Simulation summary

Calculations on NbOBrF₂ (space group Pc) with r²SCAN+rVV10 yield an exfoliation energy of 11.2 meV/Å^2 and a depth of the freestanding layer's conduction band minimum below the vacuum level of 6.46 eV.

With r²SCAN+rVV10, we obtain for Y3SbTe2Cl2 (space group Cmmm) an exfoliation energy of 13.2 meV/Å^2.

With r²SCAN+rVV10, we obtain for GeAs₂Te₄ (space group R3̄m) an exfoliation energy of 21.0 meV/Å^2.

Calculations on Gd₂CBr₂ (space group P3̄m1) with r²SCAN+rVV10 yield an exfoliation energy of 14.7 meV/Å^2.

With r²SCAN+rVV10, we obtain for 3R β-In₂Se₃ an exfoliation energy of 17.8 meV/Å^2.

With r²SCAN+rVV10, we obtain for CdI2-type MgI₂ an exfoliation energy of 11.7 meV/Å^2.

Calculations on LiHCl₂ (space group P4̄2₁m) with optB86b-vdW yield an exfoliation energy of 13.3 meV/Å^2.

Calculations on ZrBrCl (space group P3̄m1) with r²SCAN+rVV10 yield an exfoliation energy of 16.7 meV/Å^2.